DFT results

zinc blende GaP(110) surface, 7.8 Å thick film by PBE -> surface energy 0.7 J/m2 [observed: surface energy 1.9 J/m² (zinc-blende, (110) face)]